[AM05] triclinic Cd3B2O6 [P-1], neutral vacancy on the Cd sublattice (V_Cd) (site 3 of 3), 44-atom supercell, referenced to the pure elements (remark: doubtful: it includes the strain energy of another functional's geometry): formation energy = 4.9 eV
[PBEsol] PdFe6 [C2/m]: net magnetic moment = 2.2 μB per atom
[HSE06] tetragonal Rb2NaMnF6 [I4/mmm], Co dopant on a Mn site (Co_Mn), substitution level 1/4: theoretical gap between filled and empty levels = 1.163 eV, net spin moment of the cell = 16 μB, largest spin moment on one atom = 3.733 μB
[r2SCAN+SOC] tetragonal PtAg8 (0 0 1) surface [I4/mmm], slab thickness = 8.0 Å: work function = 4.3 eV